Computed values

formula & case & method & remark & oxygen K-edge absorption threshold shift ΔE relative to the same atom in the absence of the defect [eV] & defect-induced shift of the same atom's O K-edge absorption centroid [eV] \\
\hline
low-density amorphous InGaZnO$_{4}$ (5.24 g/cm³) & O atom (neighbours Zn at 1.94 Å (which has 4 O), Zn at 1.96 Å (4 O), In at 2.00 Å (4 O); 3.72 Å from the defect) at an O vacancy (charge 0; the missing O was bonded to 1 In, 1 Ga and 1 Zn; nearest metals Zn at 1.7 Å, In at 1.7 Å, Ga at 2.8 Å, In at 3.1 Å and Ga at 3.3 Å) & r²SCAN with half a core hole & such values missed their lab check; a learned potential made the glass & -0.53 & 0.19 \\